DFT results

B3LYP-D4/C-PCM with 12 explicit outer waters predicts that aqueous [MoF4(OH)(H2O)]⁻ (octahedral, triplet) has a mean length of the Mo–F bonds of 1.985 Å, a mean molybdenum–oxygen distance for coordinated OH⁻ of 1.933 Å, a mean Mo–O(H2O) bond length of 2.130 Å, a number of hydrogen bonds donated to outer-sphere water molecules of 3 and a nHB accepted from outer-shell waters of 6.